| compound | case | functional | remark | shortest bond length Al-N [Å] | longest bond length Al-N [Å] | bond length Al-Br (to the adsorbate) [Å] |
|---|---|---|---|---|---|---|
| clean AlN(101̄0) | surface Al atom (bonded to 3 N, and to Br of the adsorbate; 0.1 Å above the adsorbate-free surface's top heavy atom) beside reacted HBr (split into Br (on Al) and H (on N)), adsorbed at an areal density of 1.08/nm² | r2SCAN+rVV10 | other products may be lower | 1.88 | 1.91 | 2.31 |